First-principles data

Ag9Au (Pmmm) by r2SCAN+SOC → calculated band gap 0.00 eV
monoclinic C$_{5}$H$_{3}$Cl$_{2}$HgI$_{2}$N (C2/c, no. 15) by HSE06+D3(BJ) → calculated lowest direct bandgap 3.527 eV
LuNi$_{2}$ Laves phase (Fd$\bar{3}$m, no. 227), fixed PuNi$_{2}$ cell by DFT-r2SCAN → DOS within ~0.2 eV of E$_{F}$ 0.638 states/eV per atom, G$_{H}$ 51.54 GPa, Hill Young's modulus E$_{H}$ 135.4 GPa, elastic stiffness constant C$_{11}$ 171.8 GPa, elastic stiffness constant C$_{12}$ 96.00 GPa, elastic stiffness constant C$_{44}$ 63.35 GPa
cubic RePd$_{12}$ (Im$\bar{3}$, no. 204) by PET-OMat-S (machine-learned potential) (remark: without LO-TO splitting) → top zone-centre optical mode 216 1/cm
LaCu6As2 (P4/mmm) by DFT-r2SCAN → E$_{form}$ -0.39 eV/atom
NpPd2Si2 (I4/mmm) by r2SCAN+SOC (remark: not the ground state) → DOS within ~0.2 eV of E$_{F}$ 0.875 states/eV per atom, highest spin magnetic moment among all atomic sites 3.537 μ_B, largest absolute orbital contribution to an atom's magnetic moment 1.588 μ_B
orthorhombic indium monoantimonide (Pmna, no. 53), ε_[001] = -1.5%, uniaxial by DFT-r2SCAN → d$_{max}$ from Sb to its first coordination shell 3.157 angstrom, average transverse strain 0.502 %
monoclinic Al$_{2}$TeSe$_{4}$ (C2/m, no. 12), fixed Ga$_{2}$TeSe$_{4}$ cell by HSE06+D3 → calculated band gap 2.13 eV
YScGe2O7 (C2) by MACE-MPA-0+D3(BJ) (machine-learned potential) → atomic volume 13.3 Å^3/atom
rhombohedral Ag$_{3}$AsO$_{3}$ (R3c, no. 161), under biaxial strain of -0.75% in the (0001) plane by DFT (LDA) → hole eff. mass (directional harmonic avg.) 1.179 m_0, strain energy E$_{s}$ 0.539 meV/atom, average in-plane normal stress (+ tensile, − compressive) -0.893 GPa
tetragonal Sc$_{3}$B$_{2}$N$_{5}$ (I$\bar{4}$m2, no. 119) by DFT-HSE06 → E$_{form}$ -1.00 eV/atom
monoclinic AgGa$_{3}$AsPSe$_{2}$ (P2, no. 3), atomic ordering with P2 symmetry by PET-OMAD-S (machine-learned potential) → polycrystalline transverse sound velocity 2.304 km s⁻¹, Debye temperature (elastic) 270.4 K